DFT results

rSCAN predicts that h-BN-type magnesia has an energy difference ΔE vs. the rock salt (B1) structure of 61.92 meV atom⁻¹.
PBEsol predicts that scandium mononitride (ScN) (P6₃/mmc) has an energy difference ΔE vs. the rock salt (B1) structure of 350.4 meV atom⁻¹.
r²SCAN+D4 gives sodium iodide (NaI) (P6₃/mmc) an energy difference ΔE vs. the rock salt (B1) structure of 61.96 meV atom⁻¹.
PET-OMAD-S (machine-learned potential) gives germanium monotelluride (GeTe) (F4̄3m) an energy difference ΔE vs. the rock salt (B1) structure of 339.3 meV atom⁻¹.
PBE gives yttrium mononitride (YN) (P6₃/mmc) (starting from the NiAs-type structure) an energy difference ΔE vs. the rock salt (B1) structure of 354.9 meV atom⁻¹.
PET-MAD-S 1.6 (machine-learned potential) gives B2 silver(I) chloride an energy difference ΔE vs. the rock salt (B1) structure of 118.8 meV atom⁻¹.
rev-vdW-DF2 gives rocksalt lead(II) selenide (Fm3̄m) (initial structure: Pnma) an energy difference ΔE vs. the rock salt (B1) structure of 2.45 meV atom⁻¹.
LDA predicts that germanium monoselenide (GeSe) (F4̄3m) (remark: doubtful: it includes the strain energy of another functional's geometry) has an energy difference ΔE vs. the rock salt (B1) structure of 388.0 meV atom⁻¹.
PBEsol predicts that BaS (P63/mmc) (started as NiAs type) has an energy difference ΔE vs. the rock salt (B1) structure of 103.5 meV atom⁻¹.
revPBE predicts that anti-NiAs-type niobium mononitride (remark: doubtful: it includes the strain energy of another functional's geometry) has an energy difference ΔE vs. the rock salt (B1) structure of -152.4 meV atom⁻¹.
PBE gives GeS (P63/mmc) (remark: doubtful: it includes the strain energy of another functional's geometry) an energy difference ΔE vs. the rock salt (B1) structure of 84.90 meV atom⁻¹.
GFN1-xTB (tight binding) predicts that B2 silver(I) bromide has an energy difference ΔE vs. the rock salt (B1) structure of 121.3 meV atom⁻¹.